Within r2SCAN, the (110) Cr3Rh7 surface in C2/m (14.4-Å-thick slab) (remark: not the ground state; doubtful) is found to have a density of states within about 0.2 eV of the Fermi level of 1.022 states/eV per atom and a spin polarisation near the Fermi level of 35.78 %.
Within optB86b-vdW, C2TiV2 in Immm is found to have a density of states within about 0.2 eV of the Fermi level of 0.407 states/eV per atom.
Within r2SCAN, the (100) CaNi2P4 surface in Fddd (6.4-Å-thick slab) is found to have a density of states within about 0.2 eV of the Fermi level of 0.482 states/eV per atom.
the (11-20) AlNTaTi surface in P-6m2 (6.0-Å-thick slab) was studied in r2SCAN+SOC, where its density of states within about 0.2 eV of the Fermi level equals 0.559 states/eV per atom.
the (0001) HfPd3 surface in R-3m (11.5-Å-thick slab) was studied in r2SCAN, where its density of states within about 0.2 eV of the Fermi level equals 0.216 states/eV per atom.
the (001) Pt4Rh3Ru2 surface in C2/m (11.6-Å-thick slab) was studied in r2SCAN, where its density of states within about 0.2 eV of the Fermi level equals 1.222 states/eV per atom.
Within PBEsol, the (100) NbNi2Pt6 surface in C2/m (11.0-Å-thick slab) is found to have a density of states within about 0.2 eV of the Fermi level of 0.925 states/eV per atom.
Within r2SCAN+D3(BJ)-ATM, the (100) Ge3La3Pd surface in Imm2 (10.6-Å-thick slab) is found to have a density of states within about 0.2 eV of the Fermi level of 0.624 states/eV per atom.
Within r2SCAN, the (100) surface of Ru3Ga2Al in Cmmm (6.3 Å film) is found to have a density of states within about 0.2 eV of the Fermi level of 0.948 states/eV per atom.
the (001) CuMnPt3 surface in Cmcm (7.7-Å-thick slab) was studied in HSE06 (remark: not the ground state), where its density of states within about 0.2 eV of the Fermi level equals 0.362 states/eV per atom, its spin polarisation near the Fermi level equals -4.15 % and its largest spin moment on one atom equals 4.531 μB.
the (101) Pd4Ti3 surface in I4/mmm (9.6-Å-thick slab) was studied in rev-vdW-DF2, where its density of states within about 0.2 eV of the Fermi level equals 0.770 states/eV per atom.
Within LDA, the (11-20) surface of NiAgCu2 in R3m (7.9 Å film) is found to have a density of states within about 0.2 eV of the Fermi level of 0.657 states/eV per atom, a spin polarisation near the Fermi level of -28.79 % and a largest spin moment on one atom of 0.405 μB.
Within PBEsol, Ba3Cu2Si4 in C2/m is found to have a density of states within about 0.2 eV of the Fermi level of 0.619 states/eV per atom, a shear modulus (Hill average) of 31.19 GPa, a Young's modulus (Hill average) of 79.16 GPa, a Poisson's ratio (Hill average) of 0.269, a longitudinal speed of sound in a polycrystal of 4.467 km/s and a transverse speed of sound in a polycrystal of 2.510 km/s.
the (10-10) CeSn surface in P6_3/mmc (15.1-Å-thick slab) was studied in HSE06, where its density of states within about 0.2 eV of the Fermi level equals 0.900 states/eV per atom.
The (11-20) surface of La2RuSi in R3m (6.3 Å film) was studied in r2SCAN+SOC, where its density of states within about 0.2 eV of the Fermi level equals 0.750 states/eV per atom.
Within LDA, the (111) surface plane of Fe (elemental iron) in Fm-3m (5.9-Å-thick slab) is found to have a density of states within about 0.2 eV of the Fermi level of 1.785 states/eV per atom.